With r²SCAN+rVV10, we obtain for Pm-3m SrTiO3(100) on P-43m Cu3NbS4(100) a shortest nearest-neighbor distance across the interface of 1.82 Å.